Crystal	Space group	System	Method	Remark	Result
SrAu2In	R-3m, no. 166	tin substitutional on indium, 1 out of 8	PET-MAD-S 1.6 (machine-learned potential)	-	substitutional energy 0.16 eV
Co5BSi2	I4/mcm	(101) surface, 3.8 Å film	PBEsol	-	net magnetization 0.59 μB per atom
Ru2PtGa4	I4/mmm	Ir substituting for Pt, 1 in 4	LDA	-	density of states within about 0.4 eV of the Fermi energy 0.391 states/eV per atom
Nb3Au	Pm-3n	Sc substituting for Nb, 1 in 24	r2SCAN	-	lattice parameter along the a axis 5.226 Å; mean dopant-site bond length (CN = 14) 3.060 Å; relative variation of the volume per atom 0.533 %
iron thioindate	I-42m, no. 121	-	PET-OMat-S (machine-learned potential)	-	G_Hill 17.24 GPa; VRH Young's modulus 43.67 GPa; elastic tensor component C11 46.56 GPa; elastic tensor component C12 25.77 GPa; elastic tensor component C13 24.26 GPa; elastic tensor component C33 39.73 GPa
BaH2TeO2F4(100) surface	Pmn21, no. 31	4.1 Å slab	PBEsol+D3(BJ)	doubtful: it includes the strain energy of another functional's geometry	surface formation energy 0.35 J m⁻²
Ca2MgZn4Ge3	P-4m2, no. 115	neutral magnesium antisite on the calcium site, 30-atom cell, chemical potentials of the pure elements	HSE06	doubtful: it includes the strain energy of another functional's geometry	formation energy 1.78 eV
CsMg2Zn2As3	P-4m2, no. 115	neutral cesium self-interstitial, 32-atom cell, chemical potentials of the pure elements	LDA	-	formation energy 5.19 eV
magnesium orthogermanate	Fd-3m, no. 227	indium substitutional on germanium, 1 out of 8	HSE06	doubtful: it includes the strain energy of another functional's geometry	substitutional energy 4.35 eV
Mg2NiAg	P4/mmm, no. 123	-	r2SCAN	-	density of states within about 0.4 eV of the Fermi energy 0.403 states/eV per atom
MoGaO4(110) surface	I41md, no. 109	9.2 Å slab	HSE03	-	net magnetization 0.17 μB per atom
Ba4BiI5	Immm	(100) surface, 5.2 Å film	PBEsol	-	electron affinity (EA) 2.21 eV
Pb5SnS6(110) surface	P2/m, no. 10	10.8 Å slab	HSE06	-	ionization potential (IP) 4.96 eV
MgSnCoF6(11-20) surface	P312, no. 149	8.0 Å slab	r2SCAN	-	highest spin moment of any atom 2.677 μ_B
Cu4SnSiSe2Te4	Cm, no. 8	-	PBEsol	-	cell volume per atom 24.9 Å³ per atom
TiIrAu	C2/m, no. 12	nickel substitutional on iridium, 1 out of 12	PET-OMat-S (machine-learned potential)	-	substitutional energy 0.24 eV